amorphous Ga₂O₃, O atom (neighbours Ga at 1.85 Å (which has 5 O), Ga at 1.87 Å (4 O), Ga at 1.91 Å (3 O); 5.02 Å from the defect) at an O vacancy holding one H (charge 0; as H on metal; the missing O was bonded to 3 Ga; nearest metals Ga at 1.9 Å, Ga at 2.1 Å, Ga at 2.1 Å, Ga at 3.1 Å and Ga at 3.6 Å) | HSE06 on r2SCAN geometries (remark: not checked against measurements; a learned potential made the glass; this form is never the stable one in HSE06) | contact hyperfine parameter for O-17 -121 MHz | oxygen-17 principal hyperfine parameter A of smallest magnitude -110 MHz | intermediate-magnitude principal value of the ¹⁷O hyperfine tensor -111 MHz | principal value of A(¹⁷O) with the largest magnitude -142 MHz
a-InZnO (In:Zn = 2:1), O atom (neighbours In at 2.13 Å (which has 4 O), In at 2.14 Å (5 O), In at 2.19 Å (6 O), In at 2.23 Å (6 O); 3.53 Å from the defect) at an O vacancy holding one H (charge 0; as H on metal; the missing O was bonded to 2 In and 1 Zn; nearest metals In at 2.1 Å, In at 2.2 Å, Zn at 2.8 Å, In at 3.5 Å and Zn at 3.7 Å) | HSE06 on r2SCAN geometries (remark: not checked against measurements; a learned potential made the glass; it may ionize in a larger cell; this form is never the stable one in HSE06) | contact hyperfine parameter for O-17 -55.9 MHz | oxygen-17 principal hyperfine parameter A of smallest magnitude -45.0 MHz | intermediate-magnitude principal value of the ¹⁷O hyperfine tensor -45.3 MHz | principal value of A(¹⁷O) with the largest magnitude -77.4 MHz